r²SCAN run on (0 0 1)-oriented YbAg2 surface (space group I4/mmm, No. 139), outermost layer Ag, subsurface Yb finished: outer atoms move out from slab middle (Ag) = -0.02 Å
r²SCAN run on PrB3O6 (space group C2/c), (10-1) surface, ending in 2 O over B finished: outer atoms move out from slab middle (O) = -0.11 Å
r²SCAN run on barium disilicide (BaSi2) (space group P6/mmm, No. 191), (10-10) surface plane, outermost layer a half-occupied layer of Ba, subsurface Si finished: outer atoms move out from slab middle (Ba) = -0.04 Å
r²SCAN run on (0001)-oriented Ca5P3F surface (space group P63/mcm, No. 193), outermost layer a half-occupied layer of Ca2F, subsurface Ca3P3 finished: outer atoms move out from slab middle (Ca) = 0.01 Å, outer atoms move out from slab middle (F) = -0.75 Å
r²SCAN run on Cu2O (space group Imma), (101) surface, ending in half a plane of Cu over Cu3O2 finished: outer atoms move out from slab middle (Cu) = -1.15 Å
r²SCAN run on (10-14)-oriented β-silver bismuth selenide surface, outermost layer AgBiSe2, subsurface AgBiSe2 finished: outer atoms move out from slab middle (Se) = -0.04 Å, outer atoms move out from slab middle (Bi) = -0.05 Å, outer atoms move out from slab middle (Ag) = -0.11 Å
r2SCAN+rVV10 run on (1 1 0)-oriented Mg3HgSe4 surface (space group Pmn21, No. 31), outermost layer HgSe, subsurface MgSe finished: outer atoms move out from slab middle (Se) = 0.11 Å, outer atoms move out from slab middle (Hg) = -0.54 Å
r²SCAN run on dichromium carbide (Cr2C) (space group Pbcn, No. 60), (1 1 1) surface plane, outermost layer Cr, subsurface Cr and Cr finished: outer atoms move out from slab middle (Cr) = -0.09 Å
r²SCAN run on lanthanum silver oxysulfide (LaAgOS) (space group P4/nmm, No. 129), (1 0 1) surface plane, outermost layer La, subsurface AgO finished: outer atoms move out from slab middle (La) = -0.19 Å
r²SCAN run on (0 1 0)-oriented Tm2Al3Si2 surface (space group C2/m, No. 12), outermost layer Tm2Al3Si2, subsurface Tm2Al3Si2 finished: outer atoms move out from slab middle (Si) = 0.16 Å, outer atoms move out from slab middle (Tm) = 0.01 Å
r2SCAN+rVV10 run on (0 0 1)-oriented CuIn3As2Se2 surface (space group P-4m2, No. 115), outermost layer a half-occupied layer of Cu, subsurface Se finished: outer atoms move out from slab middle (Cu) = -1.16 Å
r2SCAN+U run on CeNbO4 (space group C2/c), (11-1) surface, ending in O over Ce finished: outer atoms move out from slab middle (O) = 0.06 Å